Simulation summary

Calculations on ordered Ga₀.₂Al₀.₈P (Imm2) with r2SCAN meta-GGA yield a longest Ga–neighbour distance in the first coordination sphere of 2.369 Å.
With DFT (PBE), we obtain for InAlGa₂Y₂N₆ (P1) (-0.8% biaxial strain parallel to (001)) a longest Ga–neighbour distance in the first coordination sphere of 2.026 Å and a (001) out-of-plane strain of 0.690 %.
With DFT (PBE), we obtain for AlGaInP₃ (Cm) (at p = 4 GPa) a longest Ga–neighbour distance in the first coordination sphere of 2.366 Å and a volume change of -4.836 %.
Calculations on Ga₂Al₂P₃As (Pm) (at p = 0.5 GPa) with DFT (PBEsol) yield a longest Ga–neighbour distance in the first coordination sphere of 2.440 Å and a volume change of -0.596 %.